Calculated properties

- clean Si(100)-p(2×2) with buckled dimers, surface Si atom (bonded to 3 Si, and to Mo of the adsorbate; 0.3 Å below the adsorbate-free surface's top heavy atom) beside the adsorbed product of the step MoO2Cl2 → MoO2Cl* + Cl*, coverage 0.85 × 10¹⁴ cm⁻²: HSE06 ΔSCF on r2SCAN+rVV10 geometries (remark: its lab check passed, but had no case like this; the product may have lower forms; less sure, as electrons probably drifted into a level that the hole pulls down) BE(Si 2p3/2) relative to E_vac of the surface prior to adsorption (single-line experimental calibration) 104.40 eV, silicon 2p3/2 core-electron binding energy shift (ΔCEBE) from the same level in the substrate 0.10 eV